First-principles data

Compound  Space group  Method  Average volume per atom [Å³ per atom]
KMg2Cd2P3  R-3m, no. 166  PET-OMat-S (machine-learned potential)  24
AlSn3C3N  Pm  LDA  14